monoclinic InSb2S4F (001) [C2/m, #12], terminated by SbS over S, from the bulk band edges by r2SCAN+rVV10 → electron affinity 3.90 eV
Cu2MgSnS4 [I-42m], Sm on Cu's site, in the growth that favours it most by r2SCAN with HSE06 band edges (remark: further charges may be stable) → formation energy with Fermi level in mid gap 2.48 eV
chalcopyrite BeSiAs2, As self-interstitial (As_i), in the growth limit that most favours this defect by r2SCAN with HSE06 band edges (remark: further charges may be stable) → formation energy with Fermi level in mid gap 4.27 eV
BaTb2S4 [Pnma], Zr on Tb's site, site 4c at 0.08 0.25 0.9 by r2SCAN+rVV10 with HSE06 band edges (remark: further charges may be stable; 4f levels left out) → transition level above valence band (+1/0) 2.28 eV, transition level below conduction band (+1/0) 0.30 eV
natalyite (NaVSi2O6), (110) face, terminated by O over VO, from the bulk band edges by HSE → electron affinity 3.22 eV
chalcopyrite silver selenogallate [I-42d, #122], neutral missing Ga atom (VGa), Ga-rich chemical potentials by r²SCAN → unrelaxed formation energy 4.39 eV
orthorhombic MgAl2O4 (magnesium aluminium oxide) [Cmcm, #63], missing O atom (VO), on the 8f position with (x, y, z) = (0, 0.27, 0.61) by HSE (remark: further charges may be stable) → transition level above valence band (+2/+1) 3.48 eV, transition level below conduction band (+2/+1) 3.64 eV, transition level above valence band (+1/0) 3.86 eV, transition level below conduction band (+1/0) 3.26 eV
tetragonal Sr2Ca2P2O (001) [I4/mmm, #139], terminated by Sr over P by r²SCAN → outer atoms move out from slab middle (Sr) -0.06 Å
tetragonal LiScO2 (lithium scandium oxide) [I41/amd, #141], Pr substituting for Li (PrLi) by r2SCAN with HSE06 band edges (remark: 4f levels left out) → transition level above valence band (-1/-2) 5.38 eV, transition level below conduction band (-1/-2) 0.37 eV, transition level above valence band (-2/-3) 5.58 eV, transition level below conduction band (-2/-3) 0.17 eV, transition level above valence band (-3/-4) 5.68 eV, transition level below conduction band (-3/-4) 0.07 eV
rhombohedral K4NdDy3Te8 [R-3m, #166], neutral missing K atom (VK), Wyckoff position 9e at (0.5, 0, 0), K-rich limit by r2SCAN+rVV10 → unrelaxed formation energy 3.22 eV
post-perovskite magnesium metagermanate (021), terminated by a half-occupied layer of Ge over O, from the bulk band edges by HSE → ionization potential 8.16 eV
4H-carborundum, interstitial Pd (Pd_i) by HSE (remark: further charges may be stable) → zero phonon line (electron capture at charge +1) 2.21 eV, relaxation energy (electron capture at charge +1) 0.52 eV, mean phonon energy (electron capture at charge +1) 61 meV, classical barrier to nonradiative capture (electron capture at charge +1) 1.35 eV, emission peak if radiative (electron capture at charge +1) 1.68 eV, emission width at 300 K (electron capture at charge +1) 0.46 eV